Task: estimate the GGA-PBEsol result for Fe7Rh2Al in P4/mmm.
Answer: ΔEf -0.18 eV/atom

Task: estimate the r²SCAN+rVV10 result for Rb₂SiTe₃ in No. 12.
Answer: ΔEf -0.79 eV/atom

Task: estimate the r²SCAN result for LiBeVO₄ in No. 82.
Answer: ΔEf -2.65 eV/atom

Task: estimate the r²SCAN result for Zn16Sn8Si8P31H in P1.
Answer: ΔEf -0.30 eV/atom